an antiparallel PtSe2 bilayer at the midpoint of the sliding path from AbC AcB to AbC BaC (planes listed from the bottom, A/B/C for anions, vertical displacement field given as D/ε0, positive values point upward, atomic coordinates frozen) was studied in rev-vdW-DF2 (remark: not checked against measurements), where its total energy minus that of the AbC AcB-stacked structure, both at 2 V/nm equals 31.42 meV per unit cell.